DFT (PBEsol) run on FeNi12Ag3 (P4/mmm) finished: ρ_calc = 9.716 g cm⁻³, ⟨dNN⟩ = 2.503 angstrom, cell parameter a = 3.594 angstrom, lattice parameter c = 14.34 angstrom, mean bond length between the Fe site and its 12 nearest neighbours = 2.473 angstrom
r2SCAN meta-GGA run on Cd3ZnS4 (C2/m) finished: ρ_calc = 5.704 g cm⁻³, ⟨dNN⟩ = 2.612 angstrom, cell parameter a = 12.59 angstrom, unit-cell edge length b = 3.796 angstrom, lattice parameter c = 6.572 angstrom, lattice parameter β (conventional cell) = 100.2 °